First-principles data

- AlBP2 (Pm), -0.5% uniaxial strain parallel to [001]: mBJ hole eff. mass (directional harmonic avg.) 0.418 m₀
- Ba2LaAg5S6 (C2/m), +2.4% biaxial strain in the (001) plane: PBEsol hole eff. mass (directional harmonic avg.) 0.739 m₀, strain energy 7.853 meV per atom, avg. in-plane stress (+ = tension) 2.248 GPa